Computed values

Within DFT-PBE, TiTaMo6 (P4/mmm, No. 123) (under an applied pressure of 3 GPa) is found to have a change in cell volume of -1.252 %.
Within DFT-PBE, IrCo3GeSi3 (R3, No. 146) (under an applied pressure of 5 GPa) is found to have a change in cell volume of -2.215 %.
Na2La2SbCl5 (I4/mmm, No. 139) (under an applied pressure of 6 GPa) was studied in PBE+D3(BJ), where its change in cell volume equals -16.92 %.
Within DFT-PBE, In2AlN3 (P-3m1, No. 164) (under an applied pressure of 2 GPa) is found to have a change in cell volume of -1.054 %.
Within DFT-PBEsol, TaAl2 (P6_222, No. 180) (under an applied pressure of 4 GPa) is found to have a change in cell volume of -2.770 %.
Within PBE+D3(BJ), V2SSe2 (P-3m1, No. 164) (under an applied pressure of 4 GPa) is found to have a change in cell volume of -23.41 %.
Within DFT-PBE, Bi2TiAlO6 (P4/mmm, No. 123) (under an applied pressure of 6 GPa) is found to have a change in cell volume of -3.076 %.
Within DFT-r2SCAN, V2MoS6 (P4_2/mnm, No. 136) (under an applied pressure of 5 GPa) is found to have a change in cell volume of -3.909 %.
Within DFT-PBE, ordered CdS0.8Se0.2 (R3m, No. 160) (under an applied pressure of 6 GPa) is found to have a change in cell volume of -8.920 %.
Within DFT-PBEsol, V2O2Se (I4_1md, No. 109) (under an applied pressure of 1.5 GPa) is found to have a change in cell volume of -3.200 %.
Within PBE+D3(BJ), WMoSe2Te2 (P3m1) (at 1 GPa) is found to have a change in cell volume of -1.843 %.
HfZrTaN3 (P3m1, No. 156) (under an applied pressure of 5 GPa) was studied in DFT-PBE, where its change in cell volume equals -1.730 %.
TaVSe5 (I4mm) (at 4.5 GPa) was studied in DFT-PBE, where its change in cell volume equals -12.00 %.
Within rVV10, Ge2SnMgO4 (P4mm, No. 99) (under an applied pressure of 3 GPa) is found to have a change in cell volume of -8.200 %.
Within DFT-PBEsol, Ni2NH (P-4m2, No. 115) (under an applied pressure of 4 GPa) is found to have a change in cell volume of -2.023 %.
LiZn (R-3m, No. 166) (under an applied pressure of 1.5 GPa) was studied in DFT-PBEsol, where its change in cell volume equals -3.164 %.
Within DFT-PBE, ordered InHf0.5Zr0.5Si (P-3m1, No. 164) (under an applied pressure of 6 GPa) is found to have a change in cell volume of -5.305 %.
Al2Cu (I4/mmm, No. 139) (under an applied pressure of 12 GPa) was studied in DFT-PBEsol, where its change in cell volume equals -8.906 %.
Within DFT-r2SCAN, Au2In (P6_3/mmc, No. 194) (under an applied pressure of 5 GPa) is found to have a change in cell volume of -3.857 %.
Within DFT-PBE, PbCdH4 (P4/mmm, No. 123) (under an applied pressure of 6 GPa) is found to have a change in cell volume of -9.273 %.
Fe4RhCo3 (P4/mmm) (at 3 GPa) was studied in DFT-PBEsol, where its change in cell volume equals -1.323 %.
Within PBE+D3(BJ), HfSnS4 (P-3m1, No. 164) (under an applied pressure of 2 GPa) is found to have a change in cell volume of -5.015 %.
Within DFT-PBEsol, La2RuAlO6 (P4/mmm) (at 1.5 GPa) is found to have a change in cell volume of -0.698 %.
Within DFT-PBEsol, ordered PdTe0.5Se0.5 (P-6m2, No. 187) (under an applied pressure of 1 GPa) is found to have a change in cell volume of -1.302 %.